Computed values

monoclinic ZrO2 (P21/c), vacancy of Zr, charge -3, spin 1/2, about C1 symmetry, nucleus: Zr with 7 O at 1.96 to 2.32 Å, 4.68 Å from the atom with the most spin; HSE06 (remark: this charge is never the stable one; the isotropic part is numerically unsure by about 3 MHz; the isotropic part lacks core polarization); a_iso(⁹¹Zr): -1.51 MHz
NH2 adsorbed on Ru(0001) precovered with 9.8 CH per nm², 1.02 nm² cell; r2SCAN+rVV10//rev-vdW-DF2 (remark: the same calculation in rev-vdW-DF2 missed its lab check on clean surfaces); E_f (vs. NH3(g), H2(g)): -0.71 eV; shift in adsorption energy vs. the clean surface (positive if weaker): 0.10 eV
gas-phase reaction HfCl4 + cyclo[OSiH2OSiH2OSiH2] → Hf(OSiH2OSiH2OSiH2Cl)Cl3, second reactant: a molecular model of a siloxane ring of three Si; surface modeled: silica; transition-state theory with Eckart tunneling on PW6B95-D3(BJ)//ωB97X-D3(BJ) (remark: not checked against measurements); log₁₀[k∞(100 °C)/(cm³ molec⁻¹ s⁻¹)]: -20.3; log₁₀[k∞(200 °C)/(cm³ molec⁻¹ s⁻¹)]: -19.0; log₁₀[k∞(300 °C)/(cm³ molec⁻¹ s⁻¹)]: -18.1; log₁₀[k∞(400 °C)/(cm³ molec⁻¹ s⁻¹)]: -17.5
Rh (Fm-3m), relaxed [111] tensile loading at a fixed hydrostatic pressure of −2 GPa, stress and strain measured from equilibrium at that pressure; r2SCAN (remark: run without spin, though a magnetic state lies lower at the highest stress; past the first instability in r2SCAN); enthalpy per atom at 25% tensile strain relative to zero strain: 601.0 meV/atom
SiO2(0001) (α-quartz, 9.7 geminal silanols/nm²), Zr atom (in C12H33N4Zr; bonded to 4 N, and to O of the surface) of reacted Zr(NEtMe)4 (turned into C12H33N4Zr (with H from the slab, on O)), coverage = 0.70/nm2; PBEsol ΔSCF on r2SCAN+rVV10 geometries (remark: its lab check passed, but had no case like this; its calibration, in a metal, may not carry over; other products may be lower; less sure for a transition metal in a compound); BE(Zr 3d5/2) relative to E_vac of the surface prior to adsorption (single-line experimental calibration): 185.36 eV
amorphous In-Ga-O with In:Ga = 2:1, In atom (bonded to 6 O; 2.38 Å from the defect) at interstitial H (charge +1; as a hydroxyl; nearest metals In at 2.4 Å, In at 2.6 Å, In at 2.7 Å, In at 2.7 Å and Ga at 2.9 Å); r2SCAN (remark: not checked against measurements; a learned potential made the glass; without the cell's charged background, about 0.2 eV higher per unit of positive charge; with the core hole its sign may differ); In 1s XPS binding energy shift (initial-state approximation) referenced to the mean of all In sites in the defect-free film: 0.46 eV; initial-state In 1s core-level shift (CLS) from the same atom's binding energy in the pristine structure: 0.31 eV
gaseous Ru(vtms)(CO)4, vtms: vinyltrimethylsilane; PBE0-D3(BJ); permanent electric dipole moment: 1.44 D; energy of the highest occupied molecular orbital: -6.61 eV; theoretical HOMO/LUMO gap, ΔEH-L: 5.15 eV; ZPE: 496.6 kJ mol⁻¹; entropy at 298 K and standard pressure: 605 J/(mol K); harmonic ν̃ of the most intense IR band: 2117 1/cm
a-InGaZnO (In:Ga:Zn = 1:3:6), In atom (bonded to 5 O; 3.77 Å from the defect) at interstitial H (charge -1; as H on metal; nearest metals Zn at 1.7 Å, Zn at 1.7 Å, Ga at 2.6 Å, Zn at 2.7 Å and Ga at 3.0 Å); HSE06 on r2SCAN geometries (remark: such values missed their lab check, which had only other elements; a learned potential made the glass; usually not the lowest form at this charge); quadrupole coupling constant C_Q of ¹¹⁵In: 280 MHz
e + GeHF2Cl → Cl + GeHF2+ + 2e (dissociative ionization, gas phase); CCSD(T)//ωB97X-D3(BJ) (remark: not checked against measurements); thermochemical threshold at 0 K: 13.09 eV
H-covered Si(001)-2×1, reaction SiH3CH3(g) + H* → SiH2CH3* + H2(g) (exchange with a surface group; the two bonds swap partners) at a surface Ge atom next to Ge, 2.36 nm² cell; RPBE//r2SCAN+rVV10 (remark: not checked against measurements); ΔE_ads of the pre-reaction complex (negative when bound): 0.20 eV; reaction energy after byproduct desorption, relative to the separated reactants: -0.06 eV; pre-desorption reaction energy E_rxn (vs. separated reactants): -0.06 eV; ΔE_des (gaseous product): 0.01 eV
ZnInGaO4 (R3m), vacancy on Ga's site, modeled as ordered, 1 x 10^20 defects per cm^3 of charge -3, ignoring phonon scattering by free carriers, mean over all directions; HSE06 (partly with r2SCAN force constants) + T-matrix and Boltzmann transport (remark: the same calculation in r2SCAN missed its lab check on dopants that give free carriers; the defect's scattering is probably a little low; the real, disordered material conducts heat much less well; probably a little high, from the phonon mesh; a lower structure may have been missed; this charge state may not be the stable one); κL reduction at 300 K: 30 %; 300 K thermal resistivity rise due to defects: 17 m K/kW
wz-AlN:Ca,Ti with 16.7% Ca and 16.7% Ti as percentages of all cation sites, (0001) film, 0% epitaxial strain, one Al32Ca8Ti8N48 SQS supercell; r2SCAN (remark: the same calculation in r2SCAN+rVV10 missed its lab check); high-frequency relative permittivity ε∞ perpendicular to c: 5.14; ε∞ parallel to c: 5.33